DFT results

Within ωB97X-D3(BJ), gaseous TeCl(NHMe) (name: chloro(methylamido)tellurium) is found to have an internuclear separation R(Te–Cl) of 2.355 Å, an internuclear separation R(Te–N) of 1.960 Å and a Cl-Te-N bond angle of 101 °.